DFT results

Task: estimate the PET-OMat-S+D3(BJ) (machine-learned potential) result for HfZr2S3Se3 in Cm.
Answer: lowest optical phonon at the zone centre (negative if imaginary) 58.80 cm⁻¹

Q: What does DFT (PBEsol) give for ZrSc₅N₆ in #12?
A: The lowest optical phonon at the zone centre (negative if imaginary) is 205.5 cm⁻¹.

Task: estimate the EAM (force field) result for PtFeTa₄ in #124.
Answer: lowest optical phonon at the zone centre (negative if imaginary) 49.62 cm⁻¹

Q: What does PET-OMat-S (machine-learned potential) give for CaCu2Si in R-3m?
A: The lowest optical phonon at the zone centre (negative if imaginary) is 118.5 cm⁻¹.

Task: estimate the PET-OMAD-S (machine-learned potential) result for ordered GaP₀.₄Sb₀.₆ in #160.
Answer: lowest optical phonon at the zone centre (negative if imaginary) 34.29 cm⁻¹

Task: estimate the MACE-MPA-0 (machine-learned potential) result for Zn₅FeSc₆ in #71.
Answer: lowest optical phonon at the zone centre (negative if imaginary) 54.12 cm⁻¹

Q: What does PET-OMAD-S (machine-learned potential) give for CuHfSc₂ in #123?
A: The lowest optical phonon at the zone centre (negative if imaginary) is 102.0 cm⁻¹.

Q: What does PET-OMat-S (machine-learned potential) give for Al₃PdZr₂ in #194?
A: The lowest optical phonon at the zone centre (negative if imaginary) is 99.61 cm⁻¹.